formula; space group; system; theory; remark; result
gaseous HfF3; -; name: hafnium trifluoride; binary-encounter-Bethe (BEB) theory on G0W0 levels//ωB97X-D3(BJ); not checked against measurements; "electron-impact TICS at 10 eV 0.232 Å²; electron-impact TICS at 12 eV 0.476 Å²; electron-impact TICS at 15 eV 0.763 Å²; electron-impact TICS at 20 eV 2.12 Å²; electron-impact TICS at 30 eV 4.31 Å²; electron-impact TICS at 50 eV 6.44 Å²"
substitutionally W-doped MgZnO2 (Pmc21, 6.25% of Mg sites, 1.3×10²¹ cm⁻³); -; ordered alloy, charge-neutral dopants repeated periodically, cell at the pristine-host r2SCAN lattice, dopant site symmetry m (Cs), spin-orbit omitted; HSE06 on r2SCAN geometries; "not checked against measurements; another form is close in energy, and other methods may prefer it; the conduction band edge is ill-defined"; "dopant-induced shift of the lowest split conduction-band-edge level in the minority spin channel -0.878 eV; minority-spin spectral weight of the lowest CBM sublevel 57 %; doping-induced shift of the second-lowest level of the split conduction band edge (minority spin) 0.719 eV; spectral weight of the second-lowest CBM-derived level (minority spin) 41 %"
Ni3Si; Pm-3m; Zn migration by the interstitial mechanism; optB86b-vdW on r2SCAN geometries; not checked against measurements; "in-plane migration barrier, (001) plane 0.68 eV; Em (3D) 1.20 eV; transition-state solution energy of Zn, highest saddle, vs. elemental bulk Zn 4.22 eV; ΔE (true interstitial − most stable form, on a host atom's site) 0.57 eV; activation energy for migration as a true interstitial, with no stop on a host atom's site 0.98 eV"
Mn migration along the Σ5 (210)[001] symmetric tilt grain boundary in fcc Rh; -; -; RPBE; the same calculation in r2SCAN missed its lab check; "Em(Mn_Rh–V_Rh) along [001] 1.10 eV; Em(Mn_Rh–V_Rh) along [1-20] 1.35 eV; Mn interstitial(cy) migration barrier along [001] 0.99 eV; Mn interstitial(cy) migration barrier along [1-20] 1.28 eV"
Mg3CdTe4; P-43m; Ir on Mg's site, an ordered alloy; HSE06 hybrid DFT; -; lowest charge state that is stable -1 e
zinc-blende indium phosphide; -; gallium at an interstitial site, lowest-energy state along the hop path; GGA-PBEsol; the same calculation in r2SCAN missed its lab check; principal value of the isotropic elastic dipole tensor, P, for q = +1 and EF = E_VBM (positive = expansive) 8.9 eV
w-aluminum nitride; -; chromium atom occupying an aluminum lattice site, charge 0, spin 3/2, about Cs symmetry, nucleus: Al with 4 N at 1.88 to 1.90 Å, 3.13 Å from the atom with the most spin, mean of 2 alike; PBEsol on HSE06 geometries; -; "²⁷Al CQ 1.33 MHz; atomic spin population (Voronoi partitioning) 0.016 electrons"
reaction TiBr* → Ti* + Br* on Al-terminated Al3Ti(110) precovered with 5.7 Al(CH3) per nm²; -; simulation cell of 1.4 nm² in the surface plane; rev-vdW-DF2; "this method missed its lab check on clean surfaces' barriers; the layer rearranges into a lower form than its reference; the layer has a lower arrangement that the search missed; the barrier may be too high, as the path starts above the reactants' lowest state; the saddle has no imaginary mode on a rigid slab; counts from the reactant's rearranged layer; the top may be too high, as its layer is in a higher form than the reactant's; the search may have missed a lower arrangement of the layer"; Ea from the adsorbed reactant 1.42 eV
ZrCl4 on a GaAs(110) slab terminated by one OH per top Ga atom and one H per top As atom; -; 0.74 intact molecules per nm²; HSE06-D3//r2SCAN+rVV10; "not checked against measurements; the surface is metastable, as it has a lower form; at best metastable, as a reacted form is lower in r2SCAN+rVV10"; E_slab+ads − E_slab − E_ads,free -1.84 eV
H-decorated V_O near the interface of Hf0.5Zr0.5O2/SiO2/Si(001); -; first SiO2/Hf0.5Zr0.5O2 interface (no. 2), 0.1 Å into the amorphous Hf0.5Zr0.5O2; r2SCAN meta-GGA; "one site in one model; the passivant doesn't stay bonded at the defect; includes a wider rearrangement of the stack; its depth differs with its charge; not checked against measurements"; "energy gain on capture of a free H atom (positive if bound) without change of the charge state 0 1.63 eV; energy gain on capture of a free H atom (positive if bound) without change of the charge state -1 1.63 eV"
surface obtained by adding 2.8 H atoms per nm² to the bare (100) face of TiN; -; recoil ejection of TiH from the surface, 8.873 eV center-of-mass recoil of TiH along the outward normal, with its Ti atom 1.74 Å below the highest atom and 5 Ti-N bonds to the substrate, cell area 0.71 nm², T = 0 K, one trajectory; r2SCAN molecular dynamics; -; normal kinetic energy of TiH at 125.8 fs 0.42 eV
In-P bond breaking by H2O in the water-solvated In(OH)2(H2O)-PH2 cluster model of InP; -; +3 explicit H2O, pure H2O, hydrolysis; ωB97M-V/SMD//B3LYP-D4; "this method missed its lab check; includes the metal's uptake of water; the metal may hold too few waters"; "Gibbs free energy of the reactant complex relative to the separated reactants at 25 °C -8.3 kJ/mol; free energy of the product complex with respect to the isolated reactants at 25 °C 22.6 kJ/mol"
Ga vacancy near the interface between Al2O3 and As-terminated In0.5Ga0.5As(001); -; distance 5.4 Å into In0.5Ga0.5As from interface 2, As-terminated (001) lower face of In0.5Ga0.5As meeting Al2O3, site coordinated by 4 As; HSE06 hybrid DFT; "one site in one model; the defect moves or rebonds away from this site"; "spin-only total magnetic moment of the supercell, charge state +1 0.00 μB; nearest As–As spacing across the vacancy for q = +1 2.48 Å"
amorphous silicon oxycarbide with 9% C and no H (modelled as Si42C10O64); -; reaction Si-O + H2S → Si-SH + H-O of one molecule with one Si-O bond, at one 1.63 Å bond picked as typical, with the attacked Si bonded to 4 O, and the leaving O to 2 Si at an angle of 134° to the bond; transition-state theory on r2SCAN+rVV10; "not checked against measurements; the glass is a bond-switching model; may be several orders of magnitude too high; no tunnelling or back reaction"; "log₁₀ k (k in s⁻¹, from the reactant complex, 25 °C) -38.2; decadic logarithm of the rate in s⁻¹, normalised per bond, with the dissolved molecules in equilibrium with 1 bar of gas at 25 °C -38.3"
HCl/Cu2O(111) (0.8 molecules nm⁻² adsorbed on the clean surface); -; lateral cell area of 1.24 nm²; HSE06//r2SCAN+rVV10; a rebuilt layer, which a real surface needn't reach; "valence band maximum of the slab's upper half relative to vacuum -5.54 eV; vacuum-referenced CBM projected on the upper half of the slab -5.07 eV"
a-Ga-Zn-O (cation ratio Ga:Zn = 1:2); -; Ga atom (bonded to 4 O at 1.86 to 1.92 Å), quenched structure 5, no defects; LAK on r2SCAN geometries; "such values missed their lab check; a learned potential made the glass"; ⁷¹Ga QCC (C_Q) 22.8 MHz
NH2NH adsorbed on the (211) face of iridium already covered with 1.6 cyclopentadienyl ligands per square nanometer; -; simulation cell of 1.82 nm² in the surface plane; rev-vdW-DF2; -; "shortest N–Ir bond length between adsorbate and surface 2.00 Å; d_N–H of the adsorbed species 1.03 Å; r(N–N) within the adsorbate 1.45 Å"
alpha-Al2O3; R-3c; Mg on Al's site next to interstitial H, net spin 0 μB at charge 0 and 1 μB at charge -1, in a metastable form at charge 0; DD-r2SCAN + one-dimensional multiphonon theory with HSE06 coupling; "one charge is never the lowest (negative U); one vibration describes it poorly; from an extrapolated curve; such values missed their lab check badly, and real capture can be far faster"; direct multiphonon-emission cross section for conduction-band electron capture at 300 K, q = 0 1.2e-17 cm²
surface reaction CH2CHCHC_ads → CHCHCHC_ads + H_ads on NiSi(010) terminated by both Ni and Si atoms (axis convention b < a < c); -; -; harmonic transition-state theory on RPBE//rev-vdW-DF2; the surface itself rearranges; log10 of the site-normalized backward rate constant in s⁻¹ at unit coverages, 300 °C 5.9
Mn substituting for Ti at the coincidence interface of C54 TiSi2(001) with two sheets of graphene; -; substituting for Ti 1.6 Å from the interface plane, one solute atom per 0.59 nm², matched at 1:4 surface cells, rotated by 0.1°, graphene strained by -2.8% and -3.4%, with a the shortest axis and c the longest; r2SCAN+rVV10; "not checked against measurements; an idealized interface, with no sites tried inside the graphene"; E_seg relative to a substitutional site in bulk TiSi2 (negative if bound) -0.62 eV
reaction Al(CH3CH(CH2)CH3)(dmap)* → Al(CH3CH(CH2)CH3)* + dmap* on Al-terminated NiAl(100); -; dmap: 1-dimethylamino-2-propoxide; rev-vdW-DF2; DFT didn't follow the whole path; "length of the breaking Al-O bond in the transition state 2.60 Å; TS imaginary mode frequency with a frozen slab (absolute value) 119 1/cm; zero-point energy correction to the forward activation energy -0.03 eV"
Ru(0001)-(2×2)-O (hcp hollow, 1/4 ML); -; band of the Ru-O stretch of O bonded to Hf and three Ru (3 modes per cell) at the reacting site after the step Hf(NMe2)4 → Hf(NMe2)3* + NMe2*, lateral cell size 1.0 nm²; rev-vdW-DF2; "such values missed their lab check in r2SCAN+rVV10; the product may have lower forms"; intensity-weighted ⟨ν̃_harm⟩ 485 1/cm
interstitial O defect in the near-interface region of model 2 of the SiO2/Si(001) stack; -; on the amorphous SiO2 side of interface 2 at 5.7 Å, 1 O + 1 Si neighbours in the 0 state and 2 Si in the -2 state; HSE06 hybrid DFT; one site in one model; "spin-only total magnetic moment of the supercell, charge state -2 0.00 μB; closest-neighbor bond length of the O atom, to Si, charge state -2 1.597 Å; IAO partial charge on O (charge state -2) -0.94 e"
Mo3Al; Pm-3n; Pt on Al's site; PBEsol on r2SCAN geometries; not checked against measurements; dissolution energy of Pt with elemental bulk Pt and Al as reference states 0.59 eV